We ran PET-OMAD-S (machine-learned potential) on LaScPd2Ga2 [P-3m1, No. 164] and found that its C44 is 10.37 GPa, its Voigt-Reuss-Hill Poisson ratio ν_VRH is 0.401, its vL (polycrystal) is 3.886 km/s, its transverse sound velocity vt of the polycrystalline aggregate is 1.579 km/s and its elastic Debye temperature θD is 197.7 K.

When hafnium germanate (HfGeO4) [I41/amd, No. 141] is calculated with MACE-MPA-0 (machine-learned potential), the bulk elastic modulus is 199 GPa. In the lab, HfGeO4 (I41/a) shows a bulk modulus of 242 GPa.

When ScAlTe2 [P-3m1, No. 164] ((4+4) SL) is calculated with HSE06, the mean atomic volume is 25.8 Å³ per atom.

We ran HSE06 on ordered Si0.5Ge0.5 [P21, No. 4] ((2+2) SL) and found that its computed band gap is 1.17 eV. In the lab, Si0.5Ge0.5 (alloy, amorphous) shows an optical gap of 1.45 eV (film, hydrogenated a-Si,Ge:H, about 50 at.% Ge, glow discharge, Tauc plot).

We ran SCAN on VMo2Si3C6 [P3m1, No. 156] (remark: doubtful: it includes the strain energy of another functional's geometry) and found that its formation energy is 0.15 eV per atom.

We ran WC on CoNi3Se2S2 [Cmm2, No. 35] ((1+1) SL) and found that its magnetization M is 0.18 μ_B/atom.

We ran PBEsol on BiTeSe [C2/m, No. 12] and found that its avg. distance from Bi to its 6 NNs is 3.004 Å.

When full-Heusler MnCo2Si is calculated with PBEsol, the lattice parameter a is 5.560 Å, the ρ is 7.765 g cm⁻³, the average nearest-neighbor distance ⟨dNN⟩ is 2.407 Å and the avg. distance from Si to its 8 NNs is 2.407 Å. Experiment gives MnCo2Si (Fm-3m) a = 5.654 Å.

When HfFeIrAl [F-43m] is calculated with r2SCAN, the formation energy is -0.76 eV per atom.

When Ta4Mn3Fe [Pmmm, No. 47] is calculated with SCAN+rVV10, the DOS within ~0.4 eV of EF is 0.431 states/eV per atom, the spin polarization P close to the Fermi level is 41.78 % and the largest on-site spin moment is 1.331 μB.

We ran HLE17 on ZnGa2Se2S2 [Cmm2, No. 35] ((1+1) SL) (remark: doubtful) and found that its harmonic mean of the directional hole effective masses is 0.911 m_0.

When Sr2Zn2In4SnPb [P4mm, No. 99] ((2+2) SL) is calculated with r2SCAN (remark: doubtful: the k-mesh, or the interpolation on it, may be too coarse), the DOS within ~0.4 eV of EF is 0.260 states/eV per atom.